Simulation summary

* the gas-phase reaction Ir(hfac)(chd) → Ir(chd) + hfac, chd: 1,3-cyclohexadiene, hfac: hexafluoroacetylacetonato: PBE0-D3(BJ) R(Ir-O_LG) in the reactant, LG = leaving group 2.036 Å, Σ(Wiberg-Mayer bond orders) to the leaving ligand 0.75, Q$_{Bader}$(L), L = leaving ligand, reactant geometry -0.71 e, non-ZPE-corrected dissociation energy to fragments in their unrelaxed geometries 602 kJ/mol